Compound & Space group & Method & Result \\
\hline
InAs3O9 & P2_1/c & HSEsol & magnetization M 0.00 Bohr magnetons per atom \\
Cr4O5F2 & P1 & r²SCAN+U+rVV10 & calculated min. direct gap 3.15 eV \\